{"compound": "zinc-blende MnN", "space_group": "F4̄3m, cubic", "system": "biaxial ε_∥ = +2%, (110) plane", "method": "r2SCAN", "remark": "without LO-TO splitting", "ω_max(Γ) [cm⁻¹]": 556}
{"compound": "CdZnSiO4", "space_group": "Imma", "method": "MACE-MPA-0 (machine-learned potential)", "lowest zone-center optical phonon frequency (negative if imaginary) [cm⁻¹]": 45.46}